zinc-blende SiGe (F-43m), (110) surface, 6.0 Å film, hydrogen-capped by DFT (PBE) -> slab thickness between the outermost non-H nuclei 3.893 Å, smallest separation between two non-hydrogen atoms 2.405 Å
hexagonal diamond Si (P63/mmc), (0001) surface, 9.5 Å film, hydrogen-capped by DFT (PBE) -> slab thickness between the outermost non-H nuclei 7.099 Å, smallest separation between two non-hydrogen atoms 2.353 Å
SnGe (P63mc), (10-10) surface, 11.2 Å film, hydrogen-capped by DFT (PBEsol) -> slab thickness between the outermost non-H nuclei 8.611 Å, smallest separation between two non-hydrogen atoms 2.626 Å